Relaxed structures from a DFT study of the reaction N-H* + Si(NCO)4 → N-Si(NCO)3* + HNCO (first ligand exchange) on β-Si3N4(0001) with 6.0 NH2 and 6.0 NH per nm²

They can include metastable forms, forms that only their symmetry keeps from distorting, and reference structures, such as a clean host or a free molecule. Many lattices were held, and may come from another functional. Learned potentials proposed many of the starting structures, and made any amorphous part.

A slab (4 C, 45 H, 73 N, 4 O and 46 Si atoms), relaxed in r2SCAN+rVV10 with the first 60 atoms held:
172
Lattice="13.1581 0 0 -6.5791 11.3953 0 0 0 27.5" pbc="T T F"
H 10.907 0.976 6
H 6.859 1.361 6
H 1.971 1.461 6
H 4.328 4.775 6
H 0.28 5.159 6
H 8.55 5.26 6
H -2.251 8.573 6
H 6.859 8.958 6
H 1.971 9.058 6
H 4.546 1.866 6.36
H -0.657 2.727 6.36
H 9.269 3.005 6.359
H -2.033 5.664 6.36
H 5.922 6.525 6.36
H 2.689 6.803 6.359
H 4.546 9.463 6.36
H -0.657 10.323 6.36
H -3.89 10.602 6.359
N 8.772 0 7.197
Si 10.487 0.212 7.197
Si 7.731 1.379 7.197
Si 1.52 2.207 7.197
N -0.203 2.392 7.197
N 4.609 2.426 7.197
N 8.752 2.779 7.197
N 2.193 3.798 7.197
Si 3.908 4.011 7.197
Si 1.152 5.177 7.197
Si 8.099 6.006 7.197
N -1.97 6.225 7.197
N 6.376 6.191 7.197
N 2.173 6.577 7.197
N -4.386 7.597 7.197
Si -2.672 7.809 7.197
Si 7.731 8.975 7.197
Si 1.52 9.804 7.197
N -0.203 9.989 7.197
N 4.609 10.023 7.197
N -4.406 10.375 7.197
N 4.386 0 8.649
N 10.985 1.02 8.649
N 1.97 1.372 8.649
N 6.783 1.406 8.649
Si 5.059 1.591 8.649
Si -1.152 2.42 8.649
Si 9.251 3.586 8.649
N -2.193 3.799 8.649
N 4.406 4.818 8.649
N 0.203 5.205 8.649
N 8.549 5.171 8.649
Si -1.52 5.389 8.649
Si 5.427 6.218 8.649
Si 2.672 7.384 8.649
N 4.386 7.597 8.649
N -2.173 8.617 8.649
N 1.97 8.969 8.649
N 6.782 9.003 8.649
Si 5.059 9.188 8.649
Si -1.152 10.017 8.649
Si -3.908 11.183 8.649
N 8.772 -0.001 10.131
Si 10.493 0.2 10.101
Si 7.739 1.39 10.101
Si 1.505 2.208 10.101
N -0.219 2.391 10.094
N 4.618 2.414 10.093
N 8.76 2.792 10.094
N 2.194 3.798 10.131
Si 3.914 3.999 10.101
Si 1.159 5.189 10.101
Si 8.085 6.007 10.101
N -1.962 6.211 10.094
N 6.36 6.192 10.095
N 2.183 6.59 10.095
N -4.386 7.598 10.131
Si -2.665 7.797 10.101
Si 7.738 8.987 10.101
Si 1.507 9.804 10.101
N -0.218 9.987 10.093
N 4.616 10.009 10.095
N -4.4 10.389 10.093
N 4.387 0 11.64
N 10.993 0.999 11.555
N 1.952 1.375 11.554
N 6.795 1.42 11.554
Si 5.076 1.585 11.553
Si -1.163 2.407 11.556
Si 9.245 3.603 11.556
N -2.193 3.798 11.648
N 4.414 4.802 11.556
N 0.218 5.221 11.555
N 8.528 5.175 11.555
Si -1.502 5.385 11.556
Si 5.419 6.209 11.557
Si 2.668 7.397 11.556
N -2.167 8.6 11.554
N 1.953 8.97 11.556
N 6.793 9.019 11.557
Si 5.072 9.185 11.557
Si -1.164 10.005 11.553
Si -3.91 11.2 11.553
N 4.387 7.597 11.65
N -0.156 2.419 12.936
N 4.56 2.445 12.935
N 8.752 2.724 12.936
N 6.423 6.226 12.942
N -2.016 6.252 12.935
N 2.18 6.519 12.941
N -0.162 10.021 12.935
N 4.556 10.046 12.942
N -4.395 10.324 12.935
Si 10.474 0.228 13.02
Si 7.723 1.363 13.017
Si 1.538 2.208 13.017
Si 3.898 4.019 13.012
Si 1.145 5.158 13.02
Si 8.12 6.009 13.02
Si -2.68 7.825 13.017
Si 7.73 8.964 13.012
Si 1.532 9.808 13.012
N 8.77 -0.001 13.175
N 2.195 3.797 13.175
N -4.385 7.599 13.175
H 4.132 1.811 13.612
H 9.516 2.672 13.612
H -0.492 3.107 13.612
H -2.441 5.617 13.613
H 2.934 6.473 13.629
H 6.087 6.903 13.628
H 4.137 9.416 13.628
H -3.632 10.27 13.612
H -0.497 10.708 13.613
N 10.911 1.139 14.415
N 6.727 1.284 14.427
N 2.104 1.386 14.428
N 4.364 4.893 14.439
N 0.14 5.083 14.417
N 8.688 5.175 14.416
N -2.25 8.724 14.428
N 6.742 8.93 14.44
N 2.06 8.97 14.439
H 5.355 5.102 14.498
H 1.744 8.009 14.504
H 6.063 9.681 14.498
H 1.801 0.432 14.566
H 11.883 1.37 14.562
H 6.052 2.025 14.565
H 8.401 4.218 14.562
H -0.545 5.81 14.564
H -1.272 8.938 14.567
H 10.43 0.9 15.27
H 7.229 1.07 15.28
H 2.036 1.929 15.28
H 4.065 4.389 15.267
H 0.591 4.789 15.271
H 8.723 5.711 15.27
H -2.688 8.396 15.28
H 7.328 8.927 15.268
H 1.784 9.485 15.268
O 2.172 4.555 16.905
O 8.183 7.227 16.897
O 2.858 11.062 16.903
C 2.662 5.599 17.081
C 7.037 7.116 17.088
C 3.536 10.129 17.08
N 3.111 6.698 17.262
N 5.865 6.938 17.283
N 4.283 9.205 17.257
Si 4.415 7.618 17.813
N 4.406 7.659 19.504
C 4.255 7.117 20.566
O 4.12 6.643 21.621

A slab (4 C, 45 H, 73 N, 4 O and 46 Si atoms), relaxed in r2SCAN+rVV10 with the first 60 atoms held:
172
Lattice="13.1581 0 0 -6.5791 11.3953 0 0 0 27.5" pbc="T T F"
H 10.907 0.976 6
H 6.859 1.361 6
H 1.971 1.461 6
H 4.328 4.775 6
H 0.28 5.159 6
H 8.55 5.26 6
H -2.251 8.573 6
H 6.859 8.958 6
H 1.971 9.058 6
H 4.546 1.866 6.36
H -0.657 2.727 6.36
H 9.269 3.005 6.359
H -2.033 5.664 6.36
H 5.922 6.525 6.36
H 2.689 6.803 6.359
H 4.546 9.463 6.36
H -0.657 10.323 6.36
H -3.89 10.602 6.359
N 8.772 0 7.197
Si 10.487 0.212 7.197
Si 7.731 1.379 7.197
Si 1.52 2.207 7.197
N -0.203 2.392 7.197
N 4.609 2.426 7.197
N 8.752 2.779 7.197
N 2.193 3.798 7.197
Si 3.908 4.011 7.197
Si 1.152 5.177 7.197
Si 8.099 6.006 7.197
N -1.97 6.225 7.197
N 6.376 6.191 7.197
N 2.173 6.577 7.197
N -4.386 7.597 7.197
Si -2.672 7.809 7.197
Si 7.731 8.975 7.197
Si 1.52 9.804 7.197
N -0.203 9.989 7.197
N 4.609 10.023 7.197
N -4.406 10.375 7.197
N 4.386 0 8.649
N 10.985 1.02 8.649
N 1.97 1.372 8.649
N 6.783 1.406 8.649
Si 5.059 1.591 8.649
Si -1.152 2.42 8.649
Si 9.251 3.586 8.649
N -2.193 3.799 8.649
N 4.406 4.818 8.649
N 0.203 5.205 8.649
N 8.549 5.171 8.649
Si -1.52 5.389 8.649
Si 5.427 6.218 8.649
Si 2.672 7.384 8.649
N 4.386 7.597 8.649
N -2.173 8.617 8.649
N 1.97 8.969 8.649
N 6.782 9.003 8.649
Si 5.059 9.188 8.649
Si -1.152 10.017 8.649
Si -3.908 11.183 8.649
N 8.772 -0.001 10.131
Si 10.494 0.2 10.102
Si 7.739 1.39 10.102
Si 1.505 2.208 10.101
N -0.219 2.391 10.094
N 4.617 2.414 10.093
N 8.761 2.791 10.093
N 2.193 3.799 10.132
Si 3.913 3.999 10.101
Si 1.159 5.189 10.102
Si 8.086 6.007 10.101
N -1.961 6.212 10.095
N 6.36 6.19 10.095
N 2.182 6.59 10.095
N -4.385 7.598 10.13
Si -2.664 7.797 10.101
Si 7.738 8.987 10.101
Si 1.506 9.805 10.099
N -0.218 9.988 10.093
N 4.616 10.008 10.095
N -4.4 10.39 10.094
N 4.385 0.002 11.643
N 10.993 0.999 11.555
N 1.953 1.376 11.555
N 6.794 1.422 11.555
Si 5.075 1.587 11.554
Si -1.163 2.406 11.555
Si 9.248 3.602 11.553
N -2.191 3.798 11.646
N 4.411 4.802 11.556
N 0.217 5.222 11.557
N 8.533 5.174 11.553
Si -1.504 5.386 11.558
Si 5.419 6.206 11.557
Si 2.67 7.398 11.557
N -2.166 8.601 11.554
N 1.954 8.971 11.554
N 6.793 9.017 11.555
Si 5.074 9.184 11.558
Si -1.165 10.008 11.553
Si -3.912 11.199 11.554
N 4.387 7.596 11.652
N -0.155 2.42 12.935
N 4.561 2.449 12.937
N 8.757 2.725 12.934
N 6.424 6.214 12.94
N -2.018 6.25 12.94
N 2.179 6.523 12.944
N -0.159 10.031 12.933
N 4.561 10.05 12.94
N -4.401 10.321 12.936
Si 10.477 0.229 13.023
Si 7.724 1.368 13.018
Si 1.538 2.209 13.017
Si 3.899 4.021 13.015
Si 1.145 5.16 13.019
Si 8.121 6.004 13.019
Si -2.683 7.824 13.017
Si 7.727 8.96 13.013
Si 1.535 9.816 13.005
N 8.772 0.004 13.175
N 2.195 3.799 13.183
N 8.771 7.596 13.175
H 4.136 1.815 13.616
H 9.521 2.674 13.611
H -0.495 3.102 13.614
H -2.456 5.62 13.615
H 2.942 6.466 13.621
H 6.085 6.888 13.627
H 4.169 9.422 13.642
H -3.639 10.263 13.615
H -0.49 10.722 13.608
N 10.913 1.135 14.419
N 6.731 1.295 14.431
N 2.103 1.376 14.422
N 4.354 4.914 14.431
N 0.143 5.079 14.42
N 8.697 5.17 14.416
N -2.244 8.734 14.419
N 6.729 8.906 14.43
N 2.056 8.972 14.431
H 1.804 0.418 14.545
H 8.391 4.212 14.528
H 5.349 5.065 14.546
H 1.761 8.002 14.472
H -1.26 8.948 14.517
H 11.885 1.36 14.575
H 6.053 2.036 14.552
H -0.562 5.787 14.568
H 6.092 9.684 14.553
H 10.416 0.921 15.272
H 7.251 1.128 15.284
H 2.031 1.903 15.282
H 3.948 4.529 15.276
H 0.607 4.806 15.275
H 8.57 5.689 15.276
H -2.611 8.348 15.281
H 7.271 8.743 15.271
H 1.75 9.469 15.26
O 6.431 6.415 16.471
C 5.426 6.98 16.644
N 4.402 7.587 16.802
O -0.649 7.105 16.867
O 8.98 0.348 16.981
C 0.508 7.134 17
N 1.707 7.105 17.113
C 2.593 10.66 17.371
Si 3.055 7.904 17.751
N 2.776 9.568 17.829
N 3.312 7.392 19.338
C 3.405 6.564 20.203
O 3.507 5.806 21.082

A slab (4 C, 45 H, 73 N, 4 O and 46 Si atoms), relaxed in r2SCAN+rVV10 with the first 60 atoms held:
172
Lattice="13.1581 0 0 -6.5791 11.3953 0 0 0 27.5" pbc="T T F"
H 10.907 0.976 6
H 6.859 1.361 6
H 1.971 1.461 6
H 4.328 4.775 6
H 0.28 5.159 6
H 8.55 5.26 6
H -2.251 8.573 6
H 6.859 8.958 6
H 1.971 9.058 6
H 4.546 1.866 6.36
H -0.657 2.727 6.36
H 9.269 3.005 6.359
H -2.033 5.664 6.36
H 5.922 6.525 6.36
H 2.689 6.803 6.359
H 4.546 9.463 6.36
H -0.657 10.323 6.36
H -3.89 10.602 6.359
N 8.772 0 7.197
Si 10.487 0.212 7.197
Si 7.731 1.379 7.197
Si 1.52 2.207 7.197
N -0.203 2.392 7.197
N 4.609 2.426 7.197
N 8.752 2.779 7.197
N 2.193 3.798 7.197
Si 3.908 4.011 7.197
Si 1.152 5.177 7.197
Si 8.099 6.006 7.197
N -1.97 6.225 7.197
N 6.376 6.191 7.197
N 2.173 6.577 7.197
N -4.386 7.597 7.197
Si -2.672 7.809 7.197
Si 7.731 8.975 7.197
Si 1.52 9.804 7.197
N -0.203 9.989 7.197
N 4.609 10.023 7.197
N -4.406 10.375 7.197
N 4.386 0 8.649
N 10.985 1.02 8.649
N 1.97 1.372 8.649
N 6.783 1.406 8.649
Si 5.059 1.591 8.649
Si -1.152 2.42 8.649
Si 9.251 3.586 8.649
N -2.193 3.799 8.649
N 4.406 4.818 8.649
N 0.203 5.205 8.649
N 8.549 5.171 8.649
Si -1.52 5.389 8.649
Si 5.427 6.218 8.649
Si 2.672 7.384 8.649
N 4.386 7.597 8.649
N -2.173 8.617 8.649
N 1.97 8.969 8.649
N 6.782 9.003 8.649
Si 5.059 9.188 8.649
Si -1.152 10.017 8.649
Si -3.908 11.183 8.649
N 8.771 -0.001 10.125
Si 10.489 0.203 10.101
Si 7.739 1.389 10.1
Si 1.505 2.208 10.101
N -0.22 2.391 10.095
N 4.617 2.413 10.094
N 8.76 2.792 10.093
N 2.192 3.799 10.132
Si 3.913 3.997 10.1
Si 1.159 5.191 10.102
Si 8.086 6.005 10.101
N -1.961 6.21 10.095
N 6.36 6.19 10.095
N 2.182 6.592 10.097
N -4.384 7.595 10.128
Si -2.663 7.796 10.101
Si 7.742 8.984 10.098
Si 1.506 9.804 10.103
N -0.219 9.986 10.094
N 4.616 10.011 10.096
N -4.399 10.388 10.093
Si 5.08 9.182 11.548
N 10.982 1.006 11.553
N 1.953 1.375 11.554
N 6.797 1.417 11.552
Si 5.079 1.584 11.554
Si -1.165 2.405 11.556
Si 9.245 3.599 11.555
N -2.193 3.798 11.65
N 4.408 4.802 11.554
N 0.215 5.22 11.556
N 8.531 5.173 11.554
Si -1.506 5.386 11.559
Si 5.416 6.205 11.555
Si 2.666 7.405 11.56
N -2.171 8.6 11.555
N 1.955 8.977 11.56
N 6.798 9.003 11.551
Si -1.162 10.003 11.556
Si -3.908 11.199 11.552
N -2.191 11.394 11.644
N 4.387 7.597 11.655
N -0.159 2.411 12.939
N 4.565 2.45 12.934
N 8.748 2.725 12.935
N 6.421 6.211 12.938
N -2.02 6.251 12.941
N 2.181 6.515 12.942
N -0.16 10.009 12.938
N 4.601 10.074 12.924
N -4.402 10.324 12.934
Si 10.479 0.234 13.023
Si 7.722 1.358 13.019
Si 1.537 2.204 13.017
Si 3.896 4.017 13.01
Si 1.143 5.155 13.017
Si 8.118 6.001 13.02
Si -2.684 7.825 13.019
Si 7.731 8.961 13.007
Si 1.531 9.816 13.031
N 8.78 0 13.163
N 2.192 3.795 13.18
N 8.766 7.593 13.178
H 4.154 1.816 13.62
H 9.503 2.689 13.621
H -0.495 3.096 13.617
H -2.449 5.62 13.62
H 2.944 6.451 13.618
H 6.06 6.853 13.64
H -3.639 10.261 13.612
H -0.503 10.677 13.63
H 4.569 9.479 13.741
N 10.912 1.099 14.441
N 6.724 1.275 14.419
N 2.107 1.377 14.423
N 4.351 4.908 14.43
N 0.141 5.075 14.419
N 8.682 5.17 14.424
H 1.667 7.997 14.427
N -2.257 8.74 14.42
N 6.745 8.949 14.447
H 8.364 4.217 14.546
H -1.272 8.939 14.546
N 1.885 8.988 14.515
H 1.826 0.415 14.551
H 11.867 1.369 14.619
H 6.064 2.022 14.579
H 5.348 5.03 14.559
H -0.557 5.792 14.564
H 6.322 9.842 14.673
H 2.859 9.038 14.793
H 7.287 8.626 15.242
H 7.204 1.001 15.266
H 10.357 0.965 15.273
H 2.044 1.905 15.283
H 3.928 4.527 15.27
H 0.619 4.825 15.274
H 8.578 5.698 15.281
H -2.647 8.364 15.276
O 6.217 6.529 16.42
C 5.195 7.078 16.519
N 4.148 7.672 16.596
O 8.692 0.286 16.815
O -0.796 7.16 16.783
C 0.348 7.145 16.999
N 1.527 7.046 17.226
C 2.323 10.623 17.258
Si 2.886 7.929 17.697
N 2.553 9.581 17.809
N 3.347 7.366 19.22
C 3.804 7.497 20.322
O 4.239 7.565 21.401

A slab (4 C, 45 H, 73 N, 4 O and 46 Si atoms), relaxed in r2SCAN+rVV10 with the first 60 atoms held:
172
Lattice="13.1581 0 0 -6.5791 11.3953 0 0 0 27.5" pbc="T T F"
H 10.907 0.976 6
H 6.859 1.361 6
H 1.971 1.461 6
H 4.328 4.775 6
H 0.28 5.159 6
H 8.55 5.26 6
H -2.251 8.573 6
H 6.859 8.958 6
H 1.971 9.058 6
H 4.546 1.866 6.36
H -0.657 2.727 6.36
H 9.268 3.005 6.359
H -2.033 5.664 6.36
H 5.922 6.525 6.36
H 2.69 6.803 6.359
H 4.546 9.463 6.36
H -0.657 10.323 6.36
H -3.89 10.602 6.359
N 8.772 0 7.197
Si 10.487 0.212 7.197
Si 7.731 1.378 7.197
Si 1.52 2.207 7.197
N -0.203 2.392 7.197
N 4.609 2.426 7.197
N 8.752 2.779 7.197
N 2.193 3.798 7.197
Si 3.908 4.011 7.197
Si 1.152 5.177 7.197
Si 8.099 6.006 7.197
N -1.97 6.225 7.197
N 6.376 6.19 7.197
N 2.173 6.577 7.197
N -4.386 7.597 7.197
Si -2.672 7.809 7.197
Si 7.731 8.975 7.197
Si 1.52 9.804 7.197
N -0.203 9.989 7.197
N 4.609 10.023 7.197
N -4.406 10.375 7.197
N 4.386 0 8.649
N 10.985 1.02 8.649
N 1.97 1.372 8.649
N 6.782 1.406 8.649
Si 5.059 1.591 8.649
Si -1.152 2.42 8.649
Si 9.251 3.586 8.649
N -2.193 3.798 8.649
N 4.406 4.818 8.649
N 0.203 5.205 8.649
N 8.549 5.171 8.649
Si -1.52 5.39 8.649
Si 5.427 6.218 8.649
Si 2.672 7.384 8.649
N 4.386 7.597 8.649
N -2.173 8.617 8.649
N 1.97 8.969 8.649
N 6.782 9.003 8.649
Si 5.059 9.188 8.649
Si -1.152 10.017 8.649
Si -3.908 11.183 8.649
N 8.772 -0.001 10.132
Si 10.493 0.2 10.102
Si 7.738 1.39 10.102
Si 1.506 2.208 10.102
N -0.219 2.39 10.094
N 4.618 2.415 10.094
N 8.76 2.792 10.093
N 2.193 3.799 10.131
Si 3.913 3.999 10.102
Si 1.159 5.189 10.101
Si 8.086 6.006 10.102
N -1.962 6.212 10.094
N 6.36 6.19 10.096
N 2.183 6.589 10.094
N -4.386 7.597 10.132
Si -2.665 7.797 10.102
Si 7.738 8.987 10.101
Si 1.506 9.805 10.1
N -0.218 9.988 10.094
N 4.616 10.009 10.095
N -4.4 10.39 10.094
N 4.386 0.002 11.643
N 10.991 0.998 11.557
N 1.952 1.377 11.555
N 6.795 1.421 11.557
Si 5.076 1.589 11.555
Si -1.164 2.405 11.556
Si 9.247 3.601 11.555
N -2.192 3.797 11.646
N 4.411 4.803 11.559
N 0.217 5.221 11.554
N 8.531 5.174 11.554
Si -1.504 5.385 11.557
Si 5.419 6.207 11.559
Si 2.669 7.397 11.556
N -2.168 8.601 11.555
N 1.953 8.97 11.555
N 6.793 9.017 11.555
Si 5.073 9.184 11.557
Si -1.164 10.007 11.554
Si -3.91 11.2 11.554
N 4.386 7.596 11.651
N -0.157 2.415 12.936
N 4.56 2.45 12.938
N 8.759 2.72 12.934
N 6.423 6.218 12.942
N -2.02 6.252 12.936
N 2.177 6.518 12.939
N -0.16 10.025 12.935
N 4.56 10.047 12.941
N -4.4 10.324 12.935
Si 10.476 0.226 13.024
Si 7.724 1.363 13.019
Si 1.537 2.208 13.018
Si 3.896 4.023 13.017
Si 1.142 5.158 13.019
Si 8.12 6.005 13.02
Si -2.683 7.824 13.016
Si 7.727 8.964 13.012
Si 1.534 9.808 13.01
N 2.192 3.798 13.178
N -4.388 7.599 13.178
N 2.192 11.393 13.181
H 4.135 1.816 13.616
H 9.522 2.671 13.611
H -0.499 3.099 13.611
H -2.45 5.62 13.614
H 2.93 6.475 13.627
H 6.084 6.89 13.631
H 4.164 9.417 13.638
H -3.64 10.274 13.616
H -0.492 10.714 13.613
N 10.914 1.13 14.423
N 6.729 1.294 14.431
N 2.102 1.386 14.429
N 4.35 4.902 14.449
N 0.138 5.081 14.413
N 8.697 5.168 14.415
N -2.244 8.726 14.425
N 6.735 8.923 14.435
N 2.059 8.955 14.43
H 8.391 4.209 14.52
H 5.346 5.067 14.546
H 1.731 7.996 14.487
H -1.263 8.938 14.548
H 6.093 9.7 14.543
H 1.798 0.432 14.57
H 11.887 1.351 14.578
H 6.053 2.037 14.551
H -0.557 5.792 14.581
H 10.42 0.908 15.275
H 7.245 1.121 15.285
H 2.049 1.929 15.281
H 3.986 4.443 15.277
H 0.545 4.702 15.254
H 8.557 5.683 15.275
H -2.659 8.381 15.281
H 7.299 8.807 15.27
H 1.784 9.456 15.266
O 6.615 6.499 16.512
C 5.709 7.174 16.795
O 8.964 0.323 17.019
O 2.049 4.464 16.956
C 2.193 5.606 17.15
N 4.809 7.918 17.093
N 2.276 6.791 17.341
C 2.532 10.613 17.366
N 2.622 9.482 17.748
Si 3.344 7.97 17.924
N 3.62 7.684 19.568
C 3.475 7.97 20.727
O 3.372 8.197 21.865

A slab (3 C, 44 H, 72 N, 3 O and 46 Si atoms), relaxed in r2SCAN+rVV10 with the first 60 atoms held:
168
Lattice="13.1581 0 0 -6.5791 11.3953 0 0 0 27.5" pbc="T T F"
H 10.907 0.976 6
H 6.859 1.361 6
H 1.971 1.461 6
H 4.328 4.775 6
H 0.28 5.159 6
H 8.55 5.26 6
H -2.251 8.573 6
H 6.859 8.958 6
H 1.971 9.058 6
H 4.546 1.866 6.36
H -0.657 2.727 6.36
H 9.269 3.005 6.359
H -2.033 5.664 6.36
H 5.922 6.525 6.36
H 2.689 6.803 6.359
H 4.546 9.463 6.36
H -0.657 10.323 6.36
H -3.89 10.602 6.359
N 8.772 0 7.197
Si 10.487 0.212 7.197
Si 7.731 1.379 7.197
Si 1.52 2.207 7.197
N -0.203 2.392 7.197
N 4.609 2.426 7.197
N 8.752 2.779 7.197
N 2.193 3.798 7.197
Si 3.908 4.011 7.197
Si 1.152 5.177 7.197
Si 8.099 6.006 7.197
N -1.97 6.225 7.197
N 6.376 6.191 7.197
N 2.173 6.577 7.197
N -4.386 7.597 7.197
Si -2.672 7.809 7.197
Si 7.731 8.975 7.197
Si 1.52 9.804 7.197
N -0.203 9.989 7.197
N 4.609 10.023 7.197
N -4.406 10.375 7.197
N 4.386 0 8.649
N 10.985 1.02 8.649
N 1.97 1.372 8.649
N 6.783 1.406 8.649
Si 5.059 1.591 8.649
Si -1.152 2.42 8.649
Si 9.251 3.586 8.649
N -2.193 3.799 8.649
N 4.406 4.818 8.649
N 0.203 5.205 8.649
N 8.549 5.171 8.649
Si -1.52 5.389 8.649
Si 5.427 6.218 8.649
Si 2.672 7.384 8.649
N 4.386 7.597 8.649
N -2.173 8.617 8.649
N 1.97 8.969 8.649
N 6.782 9.003 8.649
Si 5.059 9.188 8.649
Si -1.152 10.017 8.649
Si -3.908 11.183 8.649
Si 10.492 0.201 10.102
Si 7.738 1.391 10.103
Si 1.505 2.208 10.102
N -0.22 2.391 10.094
N 4.619 2.414 10.094
N 8.761 2.791 10.094
N 2.193 3.799 10.129
Si 3.914 3.999 10.101
Si 1.158 5.188 10.101
Si 8.087 6.008 10.101
N -1.961 6.211 10.094
N 6.361 6.191 10.093
N 2.183 6.589 10.093
N -4.385 7.598 10.131
Si -2.663 7.797 10.102
Si 7.74 8.988 10.101
Si 1.503 9.803 10.1
N -0.22 9.989 10.093
N 4.616 10.009 10.095
N -4.399 10.39 10.094
N 2.192 11.393 10.137
Si 2.674 7.397 11.549
N 4.383 0.004 11.642
N 10.987 1.002 11.555
N 1.952 1.378 11.554
N 6.796 1.421 11.557
Si 5.076 1.588 11.556
Si -1.163 2.407 11.557
Si 9.246 3.603 11.555
N -2.192 3.798 11.647
N 4.411 4.803 11.554
N 0.216 5.226 11.556
N 8.532 5.176 11.555
Si -1.506 5.386 11.557
Si 5.421 6.206 11.556
N -2.164 8.599 11.555
N 1.946 8.967 11.558
N 6.796 9.016 11.555
Si 5.079 9.187 11.555
Si -1.169 10.009 11.552
Si -3.914 11.201 11.555
N 4.39 7.599 11.65
N -0.155 2.417 12.935
N 4.568 2.452 12.94
N 8.752 2.729 12.937
N 6.425 6.221 12.937
N -2.017 6.252 12.936
N 2.199 6.512 12.945
N -0.161 10.044 12.931
N 4.56 10.058 12.934
N -4.405 10.325 12.936
Si 10.477 0.238 13.026
Si 7.718 1.373 13.026
Si 1.539 2.206 13.022
Si 3.901 4.02 13.017
Si 1.142 5.152 13.019
Si 8.12 6.008 13.02
Si -2.681 7.825 13.021
Si 7.727 8.961 13.018
Si 1.528 9.828 13.002
N 8.771 0.005 13.199
N 2.196 3.798 13.17
N -4.385 7.598 13.179
H 4.146 1.82 13.622
H 9.51 2.688 13.62
H -0.5 3.086 13.625
H -2.436 5.619 13.62
H 3.011 6.359 13.554
H 6.085 6.898 13.621
H -3.651 10.287 13.622
H -0.496 10.738 13.602
H 4.229 9.422 13.654
H 1.894 7.877 14.113
N 10.908 1.15 14.42
N 6.721 1.296 14.43
N 2.11 1.388 14.427
N 4.323 4.943 14.416
N 0.148 5.091 14.422
N 8.682 5.179 14.426
N -2.23 8.734 14.41
N 1.979 8.875 14.379
N 6.721 8.905 14.425
H -1.254 8.971 14.524
H 1.8 0.441 14.593
H 11.881 1.353 14.599
H 6.054 2.039 14.586
H 8.367 4.23 14.571
H 5.303 5.145 14.564
H -0.537 5.818 14.568
H 6.138 9.72 14.569
H 10.404 0.913 15.263
H 7.198 1.029 15.282
H 2.096 1.935 15.278
H 3.865 4.652 15.271
H 0.616 4.822 15.278
H 8.64 5.719 15.28
H -2.677 8.505 15.287
H 7.233 8.704 15.276
Si 2.007 9.173 16.018
N 3.345 10.095 16.534
N 0.68 10.071 16.601
C 4.51 10.247 16.772
C 2.172 6.497 16.894
N 2.053 7.688 16.866
C -0.48 10.172 16.892
O 2.275 5.333 16.991
O 5.633 10.462 17.019
O -1.596 10.331 17.198
